| Formula | System | Theory | Remark | A<sub>iso</sub>(⁶⁷Zn) [MHz] | Principal value of A(⁶⁷Zn) with the smallest magnitude [MHz] | Intermediate-magnitude ⁶⁷Zn A-tensor principal component [MHz] | Zinc-67 principal hyperfine parameter A of largest magnitude [MHz] |
|---|---|---|---|---|---|---|---|
| amorphous ternary oxide containing indium and zinc in a mole ratio of 1 to 2 | Zn atom (neighbours O at 1.96, 1.96, 2.00 and 2.00 Å; H at 1.69 Å; nearest metal Zn at 2.96 Å; 1.69 Å from the defect) at interstitial H (charge 0; as H on metal; nearest metals Zn at 1.7 Å, In at 2.1 Å, In at 2.5 Å, Zn at 2.9 Å and Zn at 3.0 Å) | r²SCAN | a learned potential made the glass; the structure isn't a minimum in HSE06; the isotropic part lacks core polarization; this form is never the stable one in HSE06 | -57.1 | -40.7 | -54.2 | -76.4 |
| amorphous ternary oxide containing gallium and zinc in a mole ratio of 1 to 5 | Zn atom (neighbours O at 1.92, 1.95 and 1.96 Å; nearest metal Zn at 2.53 Å; 2.18 Å from the defect) with the most spin in its sphere at an O vacancy (charge +1; the missing O was bonded to 5 Zn; nearest metals Zn at 2.2 Å, Zn at 2.2 Å, Zn at 2.3 Å, Zn at 2.4 Å and Zn at 2.7 Å) | HSE06 on r2SCAN geometries | not checked against measurements; a learned potential made the glass; it may ionize in a larger cell; the isotropic part lacks core polarization; this form is never the stable one in HSE06 | 254 | 242 | 246 | 273 |
| amorphous In-Ga-Zn oxide (In:Ga:Zn = 1:3:6) | Zn atom (neighbours O at 1.89, 2.07 and 2.10 Å; nearest metal Ga at 2.79 Å; 1.72 Å from the defect) at an O vacancy (charge +1; the missing O was bonded to 1 Ga and 2 Zn; nearest metals Zn at 1.7 Å, Ga at 1.7 Å, Zn at 2.3 Å, Zn at 2.6 Å and Ga at 3.3 Å) | r²SCAN | not checked against measurements; a learned potential made the glass; the isotropic part lacks core polarization; this form is never the stable one in HSE06 | 199 | 189 | 193 | 216 |
| amorphous InGaZnO4 | Zn atom (neighbours O at 1.87, 1.90, 1.96 and 2.32 Å; nearest metal Ga at 3.08 Å; 3.24 Å from the defect) at an O vacancy holding one H (charge 0; as H on metal; the missing O was bonded to 1 In, 1 Ga and 1 Zn; nearest metals Ga at 1.8 Å, Zn at 2.1 Å, In at 2.5 Å, Zn at 2.7 Å and Zn at 3.2 Å) | LAK on r2SCAN geometries | not checked against measurements; a learned potential made the glass; it may ionize in a larger cell; the isotropic part lacks core polarization; this form is never the stable one in HSE06 | 26.6 | 25.3 | 26.0 | 28.6 |